Calculated properties

crystal; system; theory; remark; result
an intermediate of the gas-phase oxidative addition Ru(acac)2(CO) + SiH4 → RuH(SiH3)(acac)2(CO); "singlet, with both the old and the new bonds; acac: acetylacetonate"; ωB97M-V//ωB97X-D3(BJ); not checked against measurements; enthalpy minus the summed enthalpies of the isolated reactants, all at 298 K -79.1 kJ/mol
gaseous GeF(OH)3; name: fluorotrihydroxygermane; ωB97M-V//ωB97X-D3(BJ); not checked against measurements; "vertical ionisation energy (VIE) 12.38 eV; adiabatic IP 11.38 eV; adiabatic electron affinity (EA_a) 0.38 eV; vertical photodetachment energy of the anion 2.66 eV"
dissociation of adsorbed CH₃CH(CH₃)NCCH₃ into adsorbed CH₃CH(CH₃)NCCH₂ and H on the Al/Ni-terminated NiAl(110) surface; -; harmonic transition-state theory on optB88-vdW//rev-vdW-DF2; the same calculation in rev-vdW-DF2 missed its lab check on barriers; "decadic logarithm of the forward rate coefficient in s⁻¹ at 200 °C 0.7; decadic logarithm of the forward rate coefficient in s⁻¹ at 300 °C 2.7; decadic logarithm of the forward rate coefficient in s⁻¹ at 400 °C 4.0; log10(k_rev/s⁻¹) at 300 °C, per site at unit coverages 5.9"
amorphous indium gallium zinc oxide with an atomic ratio of In:Ga:Zn = 3:1:1; O atom (bonded to 2 In, 1 Ga and 1 Zn at 1.98 to 2.31 Å), defect-free, melt-quenched sample 2; r2SCAN with semicore states; "such values missed their lab check; a learned potential made the glass"; ¹⁷O quadrupolar coupling constant C_Q 3.75 MHz